Q: What does HSE06 give for a V(Zn)[0] center (4-fold site) in La₂AgZn₃Ga₄ (P4̄m2) (30 atoms/cell)?
A: The density of states within about 0.4 eV of the Fermi level is 0.367 states/eV per atom.

Task: estimate the LDA result for a V(S)[0] center (site 4 of 10) in Hf₃ZrTaS₁₀ (P3m1) (45 atoms/cell).
Answer: density of states within about 0.4 eV of the Fermi level 0.164 states/eV per atom

Task: estimate the r2SCAN result for Hf₄Zr₂CoBi₂ (Amm2).
Answer: density of states within about 0.4 eV of the Fermi level 0.707 states/eV per atom

Q: What does r2SCAN give for a v(C)[0] center (next to 3 Nb and 3 V) in Nb₃V₂C₂N₃ (P3m1) (40 atoms/cell)?
A: The density of states within about 0.4 eV of the Fermi level is 0.459 states/eV per atom.

Q: What does r2SCAN+rVV10 give for a V(Ti)[0] center in TiPd₃Zn₂ (P4/mmm) (24 atoms/cell)?
A: The density of states within about 0.4 eV of the Fermi level is 0.468 states/eV per atom, the spin polarisation near the Fermi level is 10.19 %, the net spin moment of the cell is 1.927 μB and the largest spin moment on one atom is 0.626 μB.

Q: What does mTASK give for a Ca(Ga)[0] center in CaAu₆Ga₂ (P3̄1m) (27 atoms/cell)?
A: The density of states within about 0.4 eV of the Fermi level is 0.302 states/eV per atom.

Q: What does TM give for a Ni(Fe) center in Fe₂B₃ (P6₃/mmc) (25% Ni-doped)?
A: The density of states within about 0.4 eV of the Fermi level is 0.392 states/eV per atom.

Q: What does r2SCAN give for Ni₁₀Sn₃ (P6₃/m)?
A: The density of states within about 0.4 eV of the Fermi level is 1.117 states/eV per atom.

Q: What does r2SCAN give for K substituting for Sr in SrAu4In (F-43m) (25% K)?
A: The density of states within about 0.4 eV of the Fermi level is 0.487 states/eV per atom.

Q: What does LDA give for a Pt(Ag) center in Ag₃AsO₄ (P4̄3n) (1 out of 12)?
A: The density of states within about 0.4 eV of the Fermi level is 0.060 states/eV per atom.

Task: estimate the r2SCAN result for a S(O) center in Y₃InO (P6₃/mmc) (1 out of 6).
Answer: density of states within about 0.4 eV of the Fermi level 0.801 states/eV per atom

Q: What does HSE06 give for V substituting for Ta in TaPdCu4 (F-43m) (1 in 4) (remark: doubtful: the average over energy may be far from the value at the Fermi level itself, and can even change the other way)?
A: The density of states within about 0.4 eV of the Fermi level is 0.360 states/eV per atom.

Task: estimate the LDA result for a V(N)[0] center (next to 6 Mo) in Ti₂Mo₆CN₃ (C2) (36 atoms/cell).
Answer: density of states within about 0.4 eV of the Fermi level 0.529 states/eV per atom

Q: What does v2-sregTM give for Fe3Pt2Pd2Ni3 (P4mm)?
A: The density of states within about 0.4 eV of the Fermi level is 0.885 states/eV per atom, the spin polarisation near the Fermi level is -53.06 % and the largest spin moment on one atom is 2.999 μB.

Task: estimate the r2SCAN result for In₂Te (P3̄m1) (remark: doubtful).
Answer: density of states within about 0.4 eV of the Fermi level 0.261 states/eV per atom

Task: estimate the vdW-DF3-opt2 result for Ca2Pt3InGa4 (C222).
Answer: density of states within about 0.4 eV of the Fermi level 0.453 states/eV per atom

Q: What does PBEsol give for Ag substituting for Au (next to 12 Au) in RhAu7 (Fm-3m) (1 in 28)?
A: The density of states within about 0.4 eV of the Fermi level is 0.574 states/eV per atom.

Task: estimate the r2SCAN+D3(BJ)-ATM+SOC result for a Mo(Hf) center in HfTiAg₂ (P4mm) (1 out of 8).
Answer: density of states within about 0.4 eV of the Fermi level 0.577 states/eV per atom

Q: What does HISS give for In substituting for Ga in Co3GaAl3 (R-3m) (1 in 4)?
A: The density of states within about 0.4 eV of the Fermi level is 0.275 states/eV per atom, the spin polarisation near the Fermi level is 1.11 %, the net spin moment of the cell is 10.52 μB and the largest spin moment on one atom is 1.032 μB.

Task: estimate the HSE03 result for a C(O) center (3-fold site) in CaPt₂AuO₆ (C2/m) (1 out of 18).
Answer: density of states within about 0.4 eV of the Fermi level 0.229 states/eV per atom

Q: What does r2SCAN give for a Si(Sb) center (4-fold site) in Sr₂Ag₄BiSb₃ (C222) (1 out of 9)?
A: The density of states within about 0.4 eV of the Fermi level is 0.254 states/eV per atom.

Q: What does PBEsol give for a Cd(Pd) center in SrPdGe₃ (I4mm) (1 out of 5)?
A: The density of states within about 0.4 eV of the Fermi level is 0.307 states/eV per atom.

Task: estimate the LDA result for an Au(Ru) center (next to 7 Al, 6 Ru and 1 Ta) in TaRu₆Al₅ (C2/m) (1 out of 18).
Answer: density of states within about 0.4 eV of the Fermi level 0.561 states/eV per atom

Task: estimate the PBEsol result for Ir3Rh5 (Pmm2).
Answer: density of states within about 0.4 eV of the Fermi level 1.150 states/eV per atom